formula, system, theory, shortest Sr–C bond length [Å], maximum bond distance r_max(Sr–C) [Å], shortest Sr(adsorbate)–O(surface) bond length [Å], distance from Sr to the farthest surface O atom bonded to it [Å], height relative to the topmost heavy atom of the surface before adsorption [Å]
"hydroxylated α-cristobalite SiO2(101) (single silanols, 4.9 OH/nm²)", "Sr atom (bonded to 10 C, and to 3 O of the surface) of intact adsorbed SrCp2, θ = 0.61 nm⁻²", r²SCAN+rVV10, 2.78, 3.01, 2.67, 2.89, 1.4